First-principles data

We ran PW6B95-D3(BJ)//ωB97X-D3(BJ) on the gas-phase oxidative addition CuCl + CH4 → CuH(CH3)Cl (remark: the same calculation in ωB97M-V missed its lab check on activation energies) and found that its activation enthalpy at 298 K (from separated reactants, triplet path) is 339.0 kJ/mol. When the gas-phase reaction HfF4 + H2O → HfF3(OH) + HF is calculated with r2SCAN-D4//PBE0-D3(BJ) (remark: not checked against measurements; the saddle lies below the separated products; the barrier from the reactants' complex may be much higher), the activation enthalpy at 298 K (one step, from separated reactants) is -4.9 kJ/mol. When the gas-phase reaction MoOCl4 + Si(OCH3)(OSiH3)3 → MoO(OSi(OSiH3)3)Cl3 + CH3Cl (second reactant: a molecular model of a methoxy group; surface modeled: silica) is calculated with r2SCAN-D4//ωB97X-D3(BJ) (remark: not checked against measurements), the activation enthalpy at 298 K (from separated reactants, singlet path) is 169.7 kJ/mol. When the gas-phase silylation Ni(CH2CHCH2)Cp + SiH4 → Ni(SiH3)Cp + CH3CHCH2 is calculated with ωB97M-V//ωB97X-D3(BJ) (remark: not checked against measurements; part of the path wasn't followed, so the barrier may be higher), the activation enthalpy at 298 K (from separated reactants, singlet path) is 79.7 kJ/mol. We ran ωB97M(2)//PBE0-D3(BJ) on the gas-phase reaction TaCl4(NHiPr) → TaCl4(NH2) + propene (remark: not checked against measurements) and found that its activation enthalpy at 298 K (one step) is 229.5 kJ/mol. We ran r2SCAN-D4//ωB97X-D3(BJ) on the gas-phase formation of Al(SiH3)F2 and SiH3F from AlF3 and Si2H6 by silylation (remark: not checked against measurements) and found that its activation enthalpy at 298 K (from separated reactants, singlet path) is 60.6 kJ/mol. We ran PBE0-D3(BJ)//ωB97X-D3(BJ) on the gas-phase reaction of Rh(CH2CHCH2)(CO)2 with HCl giving the oxidative-addition product RhH(CH2CHCH2)Cl(CO)2 (remark: the same calculation in ωB97M-V missed its lab check on activation energies) and found that its activation enthalpy at 298 K (from separated reactants, singlet path) is 49.6 kJ/mol. We ran PBE0-D3(BJ)//ωB97X-D3(BJ) on the gas-phase reaction CH3CH2OH + Si(NH2)4 → NH3 + Si(NH2)3(OCH2CH3) (second reactant: a molecular model of an amino group; surface modeled: silicon nitride) (remark: not checked against measurements) and found that its activation enthalpy at 298 K (from separated reactants, singlet path) is 55.8 kJ/mol. We ran r2SCAN-D4//PBE0-D3(BJ) on the gas-phase reaction In(dmap)3 + H2O → In(OH)(dmap)2 + Hdmap (dmap: 1-dimethylamino-2-propoxo) (remark: not checked against measurements; the saddle lies below the separated products; the reactants first form a complex; the barrier from the reactants' complex may be much higher) and found that its activation enthalpy at 298 K (one step, from separated reactants) is -29.3 kJ/mol. When the gas-phase reaction Ti(N(CH3)2)4 → TiH(N(CH3)2)3 + CH3NCH2 is calculated with rev-vdW-DF2//PBE0-D3(BJ) (remark: the same calculation in ωB97M-V missed its lab check on main-group barriers), the activation enthalpy at 298 K (one step) is 186.5 kJ/mol. We ran PW6B95-D3(BJ)//ωB97X-D3(BJ) on the gas-phase abstraction RuCl4 + H → RuCl3 + HCl (remark: the same calculation in ωB97M-V missed its lab check on activation energies; a ground state's spin is unsure; a far lower saddle may exist) and found that its activation enthalpy at 298 K (from separated reactants, quartet path) is -157.9 kJ/mol. We ran CCSD(T)//PBE0-D3(BJ) on the gas-phase reaction PH2(NHtBu) → PH + tBuNH2 (remark: not checked against measurements; the products need a change of spin) and found that its activation enthalpy at 298 K (one step) is 226.3 kJ/mol.